DFT results

formula  symmetry  case  method  remark  result
CoPd3  P4/mmm  (100) surface, ending in half a plane of Pd over CoPd  DFT-r2SCAN  -  on-site magnetic moment μ of the outermost Pd atoms 0.33 μB; on-site magnetic moment μ of the outermost Co atoms 2.27 μB
MgSiSr(001) surface  Pnma  Sr termination above Si, from the bulk band edges  DFT-HSE06  -  EA 1.83 eV
alpha-aluminum(III) oxide  R-3c  carbon-gallium pair (C_{Al}–Ga_{Al})  DFT-HSE06  -  magnetic moment (q = +3) 2 μB; magnetic moment (q = +2) 1 μB; magnetic moment (q = +1) 0 μB
Sc0.75La0.25VO4  I4_1/amd  random substitutional alloy  DFT-r2SCAN  -  enthalpy of formation -3.15 eV per atom
B2C2Ca  I4/mcm  phosphorus substituting for carbon (P_{C})  r2SCAN with HSE06 band edges  -  (+/0) donor level above the valence band 0.97 eV; donor ionization energy (+/0) 0.03 eV
zircon-type holmium(III) phosphate(101) surface  -  Ho termination above 2 O, from the bulk band edges  DFT-r2SCAN  4f levels left out  EA -1.29 eV
BaNi9P5(10-11) surface  P6_3/mmc  2 Ni termination above 2 P  DFT-r2SCAN  -  E_vac − E_F 4.17 eV
Ca3Ga4  Immm  (001) surface, ending in Ca over Ga  DFT-r2SCAN  -  E_vac − E_F 2.76 eV